DFT results

r²SCAN ΔSCF on r²SCAN+rVV10 geometries gives a surface Si atom (bonded to 3 N, and to C of the adsorbate; 0.5 Å above the adsorbate-free surface's top heavy atom; one of 2 alike) beside reacted AlMe3 (split into CH3Al (on N) and 2 × CH3 (on Si)) on beta-Si$_3$N$_4$ (10$\bar{1}$0) (clean surface) (at a coverage of 0.76/nm²) (remark: its lab check passed, but had no case like this; other products may be lower) a core-level Si 2p3/2 binding energy (from the vacuum level of the adsorbate-free surface, calibrated to one measured line) of 107.52 eV, a core-level Si 2p3/2 binding-energy shift (relative to the substrate's own line) of 0.13 eV, an initial-state part of the Si 2p3/2 shift (relative to the substrate's own line) of -0.04 eV and a final-state (screening) part of the Si 2p3/2 shift (relative to the substrate's own line) of 0.17 eV.
r²SCAN ΔSCF on r²SCAN+rVV10 geometries gives a Si atom (bonded to 2 H and 2 Cl, and to O of the surface) of intact adsorbed SiH2Cl2 on AlN(0001), with OH on three in four of the top Al atoms and H2O on the rest (coverage 1.00 per nm²) (remark: its lab check passed, but had no case like this; the slab has an unscreened polarization field; the surface is metastable, as it has a lower form; the slab's own field lowers the top's lines by roughly 0.55 eV against the substrate's; at best metastable, as a reacted form is lower; a bond of the surface opens) a core-level Si 2p3/2 binding energy (from the vacuum level of the adsorbate-free surface, calibrated to one measured line) of 106.38 eV.
r²SCAN ΔSCF on r²SCAN+rVV10 geometries gives a Si atom (in C8H21N2Si; bonded to H and 2 N, and to Si of the surface) of reacted SiH2(NHtBu)2 (split into C8H21N2Si (on Si) and H (on Si)) on bare Si(100) in the p(2×2) buckled-dimer reconstruction (at a coverage of 0.42/nm²) (remark: its lab check passed, but had no case like this; other products may be lower) a core-level Si 2p3/2 binding energy (from the vacuum level of the adsorbate-free surface, calibrated to one measured line) of 106.21 eV, a core-level Si 2p3/2 binding-energy shift (relative to the substrate's own line) of 1.96 eV, an initial-state part of the Si 2p3/2 shift (relative to the substrate's own line) of 1.03 eV and a final-state (screening) part of the Si 2p3/2 shift (relative to the substrate's own line) of 0.93 eV.
r²SCAN ΔSCF on r²SCAN+rVV10 geometries gives a Si atom (bonded to 3 H and N) of intact adsorbed trisilylamine on clean, distorted cubic TaN(100) surface (at a coverage of 0.65/nm²) (remark: its lab check passed, but had no case like this; the thin slab distorts; the surface is metastable, as it has a lower form; the slab is probably too thin, so it may be 0.4 eV off; at best metastable, as a reacted form is lower; a bond of the surface opens) a core-level Si 2p3/2 binding energy (from the Fermi level, calibrated to one measured line) of 101.68 eV.
r²SCAN ΔSCF on r²SCAN+rVV10 geometries predicts that a surface Si atom (bonded to 4 Ni and Si, and to N of the adsorbate; 0.2 Å above the adsorbate-free surface's top heavy atom) beside intact adsorbed Ta(NMe2)5 on bare NiSi(010), in the setting Pnma, whose b is the shortest axis (coverage 0.44 per nm²) (remark: its lab check passed, but had no case like this; the thin slab distorts; the surface is metastable, as it has a lower form; at best metastable, as a reacted form is lower) has a core-level Si 2p3/2 binding energy (from the Fermi level, calibrated to one measured line) of 99.93 eV, a core-level Si 2p3/2 binding-energy shift (relative to the substrate's own line) of 0.37 eV, an initial-state part of the Si 2p3/2 shift (relative to the substrate's own line) of 0.34 eV and a final-state (screening) part of the Si 2p3/2 shift (relative to the substrate's own line) of 0.03 eV.
HSE06 ΔSCF on r²SCAN+rVV10 geometries gives a surface Si atom (bonded to O, Si and Ge, and to F of the adsorbate; 1.5 Å below the adsorbate-free surface's top heavy atom) beside reacted XeF2 (split into Xe (with no bond to the surface), F (on Ge) and F (on Si)) on (OH + H)/Si$_{0.5}$Ge$_{0.5}$(100) (Si–OH and Ge–H on each dimer, alternate sides of the row) (at a coverage of 0.82/nm²) (remark: its lab check passed, but had no case like this; one random arrangement of the alloy; other products may be lower) a core-level Si 2p3/2 binding energy (from the vacuum level of the adsorbate-free surface, calibrated to one measured line) of 105.63 eV and a core-level Si 2p3/2 binding-energy shift (relative to the substrate's own line) of 1.89 eV.
PBEsol ΔSCF on r²SCAN+rVV10 geometries gives a Si atom (in C4H12NSi; bonded to 2 H and N, and to O of the surface) of the adsorbed product of the step O-H* + SiH2(NEt2)2 → O-SiH2(NEt2)* + HNEt2 on hydroxyl-covered m-HfO$_2$($\bar{1}$11) with terminal OH at 2.3/nm², bridging OH at 2.3/nm² and H$_2$O at 2.3/nm² (at a coverage of 0.76/nm²) (remark: its lab check passed, but had no case like this; the product may have lower forms) a core-level Si 2p3/2 binding energy (from the vacuum level of the adsorbate-free surface, calibrated to one measured line) of 105.78 eV.
HSE06 ΔSCF on r²SCAN+rVV10 geometries gives a Si atom (in Cl5Si2; bonded to 3 Cl and Si) of the adsorbed product of the step O-H* + Si2Cl6 → O-Si(SiCl3)Cl2* + HCl (SiCl3 = trichlorosilyl) on Ge(100)-(2×1) slab with one OH at the same end of every dimer in a row and one H at the opposite end (at a coverage of 0.78/nm²) (remark: its lab check passed, but had no case like this; the product may have lower forms) a core-level Si 2p3/2 binding energy (from the vacuum level of the adsorbate-free surface, calibrated to one measured line) of 108.01 eV.
r²SCAN ΔSCF on r²SCAN+rVV10 geometries gives a Si atom (in a molecule with no bond to the surface; bonded to 4 I) of intact adsorbed SiI4 on am-SiO$_2$ with a surface OH concentration of 4.1 per nm² (at a coverage of 0.69/nm²) (remark: its lab check passed, but had no case like this; one small patch, and a learned potential made the glass; the surface is metastable, as it has a lower form) a core-level Si 2p3/2 binding energy (from the vacuum level of the adsorbate-free surface, calibrated to one measured line) of 108.09 eV, a core-level Si 2p3/2 binding-energy shift (relative to the substrate's own line) of -0.77 eV, an initial-state part of the Si 2p3/2 shift (relative to the substrate's own line) of 0.69 eV and a final-state (screening) part of the Si 2p3/2 shift (relative to the substrate's own line) of -1.46 eV.
RPBE ΔSCF on r²SCAN+rVV10 geometries gives a surface Si atom (bonded to 3 Co and 3 Si, and to Cl of the adsorbate; level with the adsorbate-free surface's top heavy atom; one of 3 alike) beside reacted WCl6 (split into Cl5W (on Co and Si) and Cl (on Si)) on pristine CoSi$_2$(111) terminated by a complete Si–Co–Si triple layer (at a coverage of 0.91/nm²) (remark: its lab check passed, but had no case like this; other products may be lower) a core-level Si 2p3/2 binding energy (from the Fermi level, calibrated to one measured line) of 99.77 eV and a core-level Si 2p3/2 binding-energy shift (relative to the substrate's own line) of 0.28 eV.
r²SCAN ΔSCF on r²SCAN+rVV10 geometries gives a Si atom (bonded to 2 N and 2 C) of intact adsorbed SiMe2(NMe2)2 on bare, unpassivated (101) surface of the anatase polymorph of TiO$_2$ (at a coverage of 0.86/nm²) (remark: its lab check passed, but had no case like this) a core-level Si 2p3/2 binding energy (from the vacuum level of the adsorbate-free surface, calibrated to one measured line) of 106.97 eV.
r²SCAN ΔSCF on r²SCAN+rVV10 geometries predicts that a surface Si atom (bonded to 2 Si and 4 Ti, and to Si of the adsorbate; 0.1 Å above the adsorbate-free surface's top heavy atom; one of 2 alike) beside intact adsorbed SiH3 on bare, unpassivated (001) surface of the C54 polymorph of TiSi$_2$ (at a coverage of 0.64/nm²) (remark: its lab check passed, but had no case like this; the thin slab distorts; the surface is metastable, as it has a lower form) has a core-level Si 2p3/2 binding energy (from the Fermi level, calibrated to one measured line) of 99.18 eV, a core-level Si 2p3/2 binding-energy shift (relative to the substrate's own line) of 0.21 eV, an initial-state part of the Si 2p3/2 shift (relative to the substrate's own line) of 0.26 eV and a final-state (screening) part of the Si 2p3/2 shift (relative to the substrate's own line) of -0.05 eV.